Computed values

| Formula | Space group | System | Method | Remark | Result |
|---|---|---|---|---|---|
| tetragonal dimolybdenum nitride | #141 | freestanding (101) thin film (t = 0.75 nm), 12 atomic layers, both faces Mo-terminated and cut 0.94 Å above the next Mo/N layer | PBEsol + non-self-consistent spin-orbit coupling on rescaled r2SCAN geometries | - | g(EF), electronic density of states per atom at the Fermi level 0.690 states/(eV atom) |
| single Rh adatom on Si(100)-(2×1), with one NH2 and one H on each dimer, and every NH2 on the same side of the row | - | including any reaction with the surface | r2SCAN+rVV10 | this method missed its lab check; may include a change of the surface itself; an atom lies within the surface; it reacts with the surface, and a lower structure may well be missing | atomic binding energy to the surface, referenced to the atom in vacuum (positive if bound) 4.89 eV |
| gaseous FeF(CO)3⁻ | - | triplet, anion of: tricarbonylfluoroiron | ωB97X-D3(BJ) | - | Hirshfeld partial charge on iron -0.03 e; Hirshfeld partial charge on fluorine -0.42 e; Hirshfeld group charge per coordinated carbonyl -0.18 e; Hirshfeld spin density on Fe 2.09; Hirshfeld spin density on F 0.11; Hirshfeld-integrated spin density on each CO fragment -0.07 |
| surface reaction SiF₂* → SiF* + F* on the Si-terminated MnP-type RhSi(011) surface (axes b < a < c) | - | - | harmonic transition-state theory on r2SCAN+rVV10//rev-vdW-DF2 | the same calculation in rev-vdW-DF2 missed its lab check on barriers | decadic logarithm of the forward rate coefficient in s⁻¹ at 200 °C 6.5; decadic logarithm of the forward rate coefficient in s⁻¹ at 300 °C 7.6; decadic logarithm of the forward rate coefficient in s⁻¹ at 400 °C 8.3; log10 of the site-normalized backward rate constant in s⁻¹ at unit coverages, 300 °C 9.0; common logarithm of the reaction probability per molecule striking the surface from the gas at 300 °C 0.0 |
| Ru(0001) surface covered by a quarter monolayer of oxygen on hcp sites in a (2×2) pattern | - | reaction RuCp2 → C10H9Ru* + H* (by C-H scission, on the surface's metal atoms; RuCp2 = bis(cyclopentadienyl)ruthenium), 1.01 nm² cell | r2SCAN+rVV10 | not checked against measurements | reaction energy before product desorption, relative to the separated reactants, with the surface annealed -1.12 eV |
| gas-phase dissociation TaCl4(OMe) → TaCl4 + OCH3 | - | - | r2SCAN-D4//ωB97X-D3(BJ) | not checked against measurements | dissociation energy at 0 K 4.02 eV |
| LiIrGa2 | Fm-3m | - | LAK | not checked against measurements | Sharvin conductance per unit area through the (001) plane 0.893 ×10¹⁵ S/m²; Sharvin conductance per unit area through the (110) plane 0.882 ×10¹⁵ S/m²; Sharvin conductance per unit area through the (111) plane 0.886 ×10¹⁵ S/m²; direction-averaged specific Sharvin conductance 0.889 ×10¹⁵ S/m² |
| C dangling bond (backed by three Si, a C adatom over a second-layer C) near the interface of nitrided SiO2 on the polar faces of 4H-SiC | - | 0.5 Å into the amorphous SiO2 from interface 1, the Si face, (0001), of 4H-SiC against nitrided SiO2, total charge +1, reaction: C-H + H on an anion → bare C + H2 | HISS | one path at one site in one model; the bonds that change differ from those named; an end point may not be fully relaxed; more than one step, with one saddle converged; the same calculation in HSE06 missed its lab check | reverse barrier 1.05 eV |
| α-cristobalite SiO₂(101) with 4.9 Q³ silanols/nm² | - | S atom (in Cl2HHfS; bonded to H and Hf; accepting an H bond from O) of the adsorbed product of the step O-HfCl3* + H2S → O-HfCl2(SH)* + HCl (earlier: HfCl4 binds at O-H and loses Cl as HCl), coverage 0.61 per nm² | PBEsol ΔSCF on r2SCAN+rVV10 geometries | not checked against measurements; the product may have lower forms | S 2p3/2 XPS peak shift in binding energy, referenced to S with 2 bonded H neighbours in H₂S vapour -2.21 eV |
| Si dangling bond (backed by three O) with P in place of the Si near the interface of SiO2 on Si(110) | - | 4.3 Å into the amorphous SiO2 from interface 2 | DFT (r2SCAN) | one site in one model; not checked against measurements | passivation reaction energy (negative if exothermic) exchanging atoms with black P and Si (Fermi level at mid-gap of Si) 0.95 eV |
| gaseous Ir(MeCp)(C4H6) | - | name: (butadiene)(methylcyclopentadienyl)iridium | PBE0-D3(BJ)//ωB97X-D3(BJ) | not checked against measurements | vertical ionization potential 7.13 eV; adiabatic ionisation energy 6.68 eV |
| OH-covered bixbyite-type Y₂O₃(111) with 3.1 nm⁻² bridge-bonded OH, after one-for-one Cl-for-OH exchange of 1.0 OH nm⁻² | - | reaction OH(surface) + HCl(g) → Cl(surface) + H2O(g), 1.94 nm² cell | rev-vdW-DF2//r2SCAN+rVV10 | not checked against measurements | mean reaction energy between zero coverage and this coverage -0.97 eV; mean ΔE_rxn from 0.5 nm⁻² up to this coverage -0.96 eV |
| unimolecular decomposition GeCl₂(NH₂)⁻ → NH₂ + GeCl₂⁻ in vacuum | - | - | ωB97M-V//ωB97X-D3(BJ) | not checked against measurements | 0 K dissociation energy 3.29 eV |
| gas-phase DEA reaction SnH₃ + e⁻ → SnH₂⁻ + H | - | - | B2GP-PLYP-D3(BJ)//ωB97X-D3(BJ) | not checked against measurements | thermochemical reaction threshold ΔE(0 K) 0.83 eV |
| transition state in the aqueous oxidation of the Si-Si bond of Si(OSiH3)3-SiH3 (a cluster model of silicon under its native oxide) by H2O2 | - | 3 further explicit waters, etchant at 1 mol/L, one-step oxidation; at this point: 2 Si-O bonds form, Si-Si breaks, O-O breaks and 4 H transfers | ωB97M-V/SMD//B3LYP-D4 | - | bond order (Wiberg) of the Si–Si linkage to the departing fragment 0.64; charge of the central Si in Knizia's intrinsic atomic orbital scheme 1.60 e; IAO atomic charge on the departing Si atom 0.32 e; WBI of the forming Si–O bond 0.59 |
| the aqueous oxidation of the Si-Ge bond of Si(GeH3)3-GeH3 (a cluster model of SiGe) by HO2⁻ | - | 3 further explicit waters, etchant at 1 mol/L, multistep oxidation | PBE0-D3(BJ)/SMD//B3LYP-D4 | this method missed its lab check; ωB97M-V's barriers for Ge and SiGe are far above those from measured etch rates | Gibbs energy of activation at 25 °C taken as the largest increase from the reactants or any preceding minimum 64.5 kJ/mol; log₁₀(k_TST/s⁻¹) per bond (25 °C, [etchant] = 1 M) 1.5 |
| gas-phase dissociation Zn(SiMe3) → Zn + SiMe3 | - | - | PBE0-D3(BJ)//ωB97X-D3(BJ) | not checked against measurements | dissociation energy at 0 K 0.64 eV |
| reaction SiHN(CH3)2* → N(CH3)2* + SiH* on Si/Ti-terminated C54-TiSi2(131) (axes a < b < c) | - | - | harmonic transition-state theory on optB88-vdW//rev-vdW-DF2 | the same calculation in rev-vdW-DF2 missed its lab check on barriers | decadic logarithm of the forward rate coefficient in s⁻¹ at 200 °C 11.0; decadic logarithm of the forward rate coefficient in s⁻¹ at 300 °C 11.4; decadic logarithm of the forward rate coefficient in s⁻¹ at 400 °C 11.7; log10 of the site-normalized backward rate constant in s⁻¹ at unit coverages, 300 °C 9.8 |
| hydroxyl-covered (0001) face of alpha-Al₂O₃ with 15.3 bridged OH groups/nm² | - | band of the bend of OH bonded to two Al (the highest in wavenumber of 4 such; one mode per cell) at the reacting site before the step O-H* + SiMe3Cl → O-SiMe3* + HCl, 1.4 nm² cell | rev-vdW-DF2 | not checked against measurements | infrared band strength per cell for out-of-plane polarisation 15 km/mol |
| bare CoSi2(111), ending in a Si-Co-Si trilayer | - | surface Si atom (bonded to 3 Co and Si, and to Mo of the adsorbate; 0.1 Å above the adsorbate-free surface's top heavy atom) beside intact adsorbed Mo(CO)6, coverage 0.91 per nm² | RPBE ΔSCF on r2SCAN+rVV10 geometries | its lab check passed, but had no case like this; at best metastable, as a reacted form is lower | Si 2p3/2 core-level binding energy relative to EF (calibrated against one experimental peak) 99.15 eV; XPS chemical shift of Si 2p3/2 from the substrate component -0.34 eV |
| gas-phase reaction Al(CH3CH(CH3)O)(CH3)2 + SiH(NH2)3 → AlH(CH3)2 + Si(NH2)3(OCH(CH3)2) | - | second reactant: a molecular model of a hydride on nitride; surface modeled: silicon nitride | r2SCAN-D4//ωB97X-D3(BJ) | not checked against measurements | ΔH_rxn at 298 K 23.4 kJ/mol |
| am-InGaZnO₄ | - | Zn atom (bonded to 5 O at 2.03 to 2.35 Å), defect-free, quenched sample 5 | HSE06 on r2SCAN geometries | such values missed their lab check; a learned potential made the glass | ⁶⁷Zn quadrupolar coupling constant C_Q -7.6 MHz |
| Rh–I pair (neutral atoms, isolated) | - | lowest electronic state found, classical scattering by the repulsive part of the potential, by centre-of-mass energy | scalar-relativistic MP2 | not checked against measurements | σm at 100 eV 5.32 Å² |
| Ni–Rh pair (neutral atoms, isolated) | - | lowest electronic state found, spin-unrestricted | scalar-relativistic LDA | unlike r2SCAN's | 2M_S at R = 1 Å 1; 2M_S at R = 1.1 Å 1 |
| N on O's site with added H near the interface of amorphous Al2O3 on bixbyite In2O3(001) | - | 0.1 Å into the bixbyite In2O3 from interface 1 | TASK | one site in one model; shallow levels aren't counted; the passivant doesn't stay bonded at the defect; includes a wider rearrangement of the stack | stable charge state with the Fermi level at the valence band maximum of bixbyite In₂O₃ 4 e; stable charge state with the Fermi level at the conduction band minimum of bixbyite In₂O₃ 0.00 e |
| gas-phase dissociative electron attachment e⁻ + Si(NEt2)(OMe)3 → Si(NEt2)(OMe)2 + OCH3⁻ | - | - | PBE0-D3(BJ)//ωB97X-D3(BJ) | not checked against measurements | thermochemical reaction threshold ΔE(0 K) 3.58 eV |
| argutite (germanium oxide) | - | Y(Ge) center | hybrid DFT (HSE06) | this charge state isn't settled | shortest Y–O bond length, q = 0 2.04 Å; yttrium displacement from the lattice site in the 0 charge state 0.30 Å; shortest Y–O bond length, q = -1 2.09 Å; yttrium displacement from the lattice site in the -1 charge state 0.16 Å |
| 3R-molybdenum(IV) sulfide | #160 | Tiᵢ center, in the growth that favours it most, with chemical potentials relative to the elements of -1.96 eV for Ti | r2SCAN+rVV10 with HSE06 band edges | a lower state may be missing; not checked against measurements | charge-state +2 formation energy (EF at the VB maximum) 0.52 eV; charge-state +1 formation energy (EF at the VB maximum) 1.60 eV; charge-state 0 formation energy (EF at the VB maximum) 2.83 eV; E_form (EF at midgap) 1.95 eV |
| t-phase Hf₀.₅Zr₀.₅O₂ (P42/nmc) with 6.25% Y (cation-site basis) and 1.56% compensating O vacancies (O-site basis) | - | clamped to the polar phase's (111) plane at +3% biaxial strain, in its own lowest orientation, one quasi-random Hf15Zr15Y2O63 cell | r2SCAN+rVV10 | this method missed its lab check; the tetragonal cell is distorted, and is tetragonal only on average | relative energy with respect to the ferroelectric Pca2_1 film -12.4 meV per formula unit |
| gas-phase reaction [Mo(NMe2)4]2 → 2 Mo(NMe2)4 | - | - | r2SCAN-D4//PBE0-D3(BJ) | not checked against measurements; the dimer is a loose pair | dissociation enthalpy at 298 K 19.2 kJ/mol |
| Ga and Y co-doped wurtzite AlN (8.33% and 8.33% of cation sites, respectively) | - | stress-free, one quasi-random Al40Ga4Y4N48 cell | DFT (r2SCAN) | - | static k value perpendicular to the c-axis at fixed strain 8.68; static dielectric constant along c at fixed strain 10.20 |
| formation of InF₃⁺, InF₃ and 2 outgoing electrons by electron impact on gas-phase [InF₃]2 | - | - | r2SCAN-D4//ωB97X-D3(BJ) | not checked against measurements | thermochemical reaction threshold ΔE(0 K) 14.68 eV |